Calculated properties

gaseous IrF2(NH2), name: amidodifluoroiridium | G0W0@ωB97X-D3(BJ)//ωB97X-D3(BJ) (remark: not checked against measurements) | BE of occupied level 7 (levels counted from the highest, degeneracies grouped) 15.3 eV | BE of occupied level 8 (levels counted from the highest, degeneracies grouped) 16.5 eV | BE of occupied level 9 (levels counted from the highest, degeneracies grouped) 17.1 eV | BE of occupied level 10 (levels counted from the highest, degeneracies grouped) 18.8 eV | BE of occupied level 11 (levels counted from the highest, degeneracies grouped) 28.3 eV | BE of occupied level 12 (levels counted from the highest, degeneracies grouped) 35.8 eV